A gallium–nitrogen divacancy (V_Ga–V_N) in GaN (charge -1, spin 1/2, about C1 symmetry, nucleus: Ga with 4 N at 1.85 to 1.98 Å, 3.87 Å from the atom with the most spin) was studied in DD-PBE0 on HSE06 geometries (remark: the isotropic part lacks core polarization), where its ⁶⁹Ga isotropic hyperfine coupling equals -8.59 MHz and its dipolar hyperfine coupling T(⁶⁹Ga) (A∥ = A_iso + 2T) equals 0.28 MHz.